DFT results

tetragonal GdC2 (110), 7.8 Å thick; r2SCAN+rVV10 (remark: not the ground state); N(E) within ~0.2 eV of E_F: 0.273 states/eV per atom; DOS spin polarization near E_F: -1.88 %; largest atomic spin magnetic moment: 6.791 Bohr magnetons
rhombohedral TlGaSeTe (R3m, no. 160), two-dimensional structure, 2-layer slab; LDA; N(E) within ~0.2 eV of E_F: 0.090 states/eV per atom